Calculated properties

Within PBE0-D3(BJ)/SMD//B3LYP-D4, H₂O₂-mediated Ge–O bond scission in the GeO₂ model cluster Ge(OGeH₃)₂(OH)-OGeH₃ in water without cleavage of the etchant's O–O bond (associative pathway, 3 additional explicit waters, etchant concentration 1 mol/L) (remark: this method missed its lab check; in ωB97M-V/SMD it lies below a neighboring minimum, so is no barrier from that side) is found to have a relative Gibbs free energy of TS1 (Ge-O bond forming and 2 H transfers, 25 °C, separated reactants set to zero) of 61.6 kJ mol⁻¹ and a Gibbs free energy change from the isolated reactants to the second transition state (hydrogen transfer) at 25 °C of 60.2 kJ mol⁻¹.
Cd-Te bond oxidation in an aqueous medium with Br₂ as the oxidizing agent (CdTe represented by a Cd(OH)(H₂O)₂-TeH cluster) (3 additional explicit water molecules, 1 M etchant, stepwise oxidation) was studied in r²SCAN-D4/SMD//B3LYP-D4 (remark: this method missed its lab check; no saddle was found, so a constrained structure stands in for it; a structure keeps a stray imaginary mode; includes the metal's uptake of water; the metal may hold too few waters), where its ΔG‡(TS1) vs. separated reactants (Te–Br formation, 25 °C) equals 5.9 kJ mol⁻¹ and its ΔG(TS3, Te–Br formation) vs. separated reactants at 25 °C equals -123.1 kJ mol⁻¹.
Within LC-ωPBE-D3(BJ)/SMD//B3LYP-D4, Al–O bond cleavage in the Al silicate cluster model [Al(OH)₃-OSi(OH)₃]⁻ by HF₂⁻ in aqueous solution (1 M etchant, 3 more waters treated explicitly, bond from the metal to the incoming group forms first) (remark: this method missed its lab check; continuum solvation is poor at so high a charge; includes the metal's uptake of water; the metal may hold too few waters; forms with a further bridge, which can be much lower, were left out) is found to have a Gibbs free energy of the first transition state (Al-F bond formation and H transfer) relative to the separated reactants at 25 °C of 35.4 kJ mol⁻¹ and a ΔG_TS2 relative to the free reactants (Al-F bond forming, T = 25 °C) of -8.2 kJ mol⁻¹.
Within PBE0-D3(BJ)/SMD//B3LYP-D4, the aqueous oxidation of the Si-H bond of SiH2(NH2)-H (a cluster model of hydrogen-rich nitride or polysilazane) by peracetic acid (3 additional explicit water molecules, 1 M etchant, stepwise oxidation) (remark: this method missed its lab check; no saddle was found, so a constrained structure stands in for it) is found to have a ΔG‡(TS1) vs. separated reactants (Si–O formation, 25 °C) of 32.6 kJ mol⁻¹.
Within ωB97M-V/C-PCM//B3LYP-D4, the aqueous cleavage of the Si-O bond of SiF3-OAl(OH)3⁻ (a cluster model of a silicate of Al) by F⁻ (3 further explicit waters, etchant at 1 mol/L, associative path) (remark: this method missed its lab check; in ωB97M-V/SMD it lies below a neighboring minimum, so is no barrier from that side; continuum solvation is poor at so high a charge; includes the metal's uptake of water; the metal may hold too few waters; forms with a further bridge, which can be much lower, were left out) is found to have a ΔG‡(TS1) vs. separated reactants (Si–F formation, 25 °C) of 35.9 kJ mol⁻¹.
the aqueous cleavage of the Si-N bond of Si(OSiH3)3-NHSiH3 (a cluster model of silicon oxynitride) by HO2⁻ (keeping its O-O bond) (associative pathway, 3 additional explicit waters, etchant concentration 1 mol/L) was studied in r²SCAN-D4/SMD//B3LYP-D4 (remark: this method missed its lab check), where its ΔG‡(TS1) vs. separated reactants (Si–O formation, 25 °C) equals 25.9 kJ mol⁻¹, its G(first intermediate, adduct) − G(separated reactants) at 25 °C equals 2.0 kJ mol⁻¹, its ΔG of the second intermediate vs. separated reactants (adduct, 25 °C) equals 23.0 kJ mol⁻¹ and its Gibbs free energy change from the separated reactants to the product complex at 25 °C equals -18.2 kJ mol⁻¹.
Within ωB97M-V/SMD//B3LYP-D4, the aqueous cleavage of the Ge-O bond of Ge(GeH3)3-OH (a cluster model of germanium) by water (3 further explicit waters, in pure water, associative path) (remark: this method missed its lab check; in ωB97M-V/SMD it lies below a neighboring minimum, so is no barrier from that side) is found to have a relative Gibbs free energy of TS1 (Ge-O bond forming and 2 H transfers, 25 °C, separated reactants set to zero) of 104.7 kJ mol⁻¹ and a Gibbs free energy of TS2 (Ge–O bond cleavage with 2 H transfers) relative to the separated reactants at 25 °C of 104.0 kJ mol⁻¹.
the breaking of the Si-Ge bond in a cluster model of SiGe, Si(GeH₃)(SiH₃)(OH)-GeH₃, on reaction with F⁻ in the aqueous phase (associative pathway, 3 additional explicit waters, etchant concentration 1 mol/L) was studied in ωB97M-V/SMD//B3LYP-D4 (remark: this method missed its lab check; the vibrations don't confirm a saddle), where its ΔG‡(TS1) vs. separated reactants (Si–F formation, 25 °C) equals 36.0 kJ mol⁻¹.